compound; symmetry; functional; remark; highest zone-center phonon frequency [cm⁻¹]
PaAsSe; P4/nmm, #129; GGA-PBEsol; without LO-TO splitting; 202